SrGe4O9 (P321) by HSE06 → calculated smallest direct band-gap energy E_g,dir 5.22 eV, calculated fundamental gap including spin–orbit effects 5.22 eV, mass density 4.84 g cm⁻³, energy above the lowest-energy combination of other phases -18 meV atom⁻¹